{"compound": "ordered Mg0.5Zn0.5TiO3(0001) slab", "space_group": "R3, No. 146", "method": "r2SCAN+rVV10", "surface formation energy [J/m2]": 1.20}
{"compound": "NbAu2(11-22) slab", "space_group": "P6/mmm, No. 191", "method": "r²SCAN", "surface formation energy [J/m2]": 1.73}
{"compound": "Ca35TaN12Te18(1-11) slab", "space_group": "P1, No. 1", "method": "r2SCAN+rVV10", "surface formation energy [J/m2]": 0.80}
{"compound": "L12-ordered Fe3Pt(100) slab", "method": "r²SCAN", "surface formation energy [J/m2]": 2.33}